DFT results

crystal & space group & case & method & remark & result \\
\hline
Mo3Al & Pm-3n & Sc on Al's site & DFT (r2SCAN) & - & Bader charge on Sc 1.35 e; magnetic moment on the Sc atom 0 Bohr magnetons; relaxation volume 5.9 Å3; shortest scandium-molybdenum distance 2.81 angstrom \\
Ni2Si & Pnma & Sc migration by the vacancy mechanism, on Ni's site, paired with a vacancy of Ni, axes b < a < c & DFT (r2SCAN) & - & Bader charge on Sc in the most stable configuration 1.52 e; m_Sc, lowest-energy state 0 Bohr magnetons; ΔV_rel (ground state) 6.1 Å3; shortest Sc–Ni interatomic distance in the most stable configuration 2.59 angstrom; shortest Sc–Si interatomic distance in the most stable configuration 2.61 angstrom \\
molybdenum disilicide & I4/mmm & Sc diffusion via vacancies, on Mo's site, paired with a vacancy of Mo & DFT (r2SCAN) & - & Bader charge on Sc in the most stable configuration 1.35 e; m_Sc, lowest-energy state 0 Bohr magnetons; ΔV_rel (ground state) 3.9 Å3; shortest Sc–Si interatomic distance in the most stable configuration 2.64 angstrom; shortest Sc–Mo interatomic distance in the most stable configuration 3.17 angstrom \\
wurtzite AlN & P63mc & Mg on Al's site next to Sc on Al's site, charge -1, atom: Sc with 4 N at 2.00 to 2.09 Å, part of the defect & DFT (r2SCAN) & - & QTAIM atomic charge of Sc in the ground state 1.83 e \\
monoclinic HfO2 & P21/c & Sc on Hf's site next to Sc on Hf's site, charge 0, atom: Sc with 6 O at 2.06 to 2.25 Å, part of the defect & DFT (r2SCAN) & - & QTAIM atomic charge of Sc in the ground state 2.10 e \\
interstitial Sc atom in OSG (SiCOH) with two methyl groups per three Si atoms & - & charge 0, mean over cells' lowest sites & DFT (r2SCAN) & the glass is a bond-switching model & Bader charge of Sc 1.72 e; total magnetisation 1 Bohr magnetons \\
ruthenium monosilicide & Pm3̄m & Sc diffusion via vacancies, on Ru's site, paired with a vacancy of Ru & DFT (r2SCAN) & - & Bader charge on Sc at the saddle point 1.46 e; local magnetic moment on Sc in the transition state 0 Bohr magnetons; saddle-point relaxation volume 12.7 Å3; closest Sc-Si contact in the saddle-point configuration 2.64 angstrom; closest Sc-Ru contact in the saddle-point configuration 2.73 angstrom \\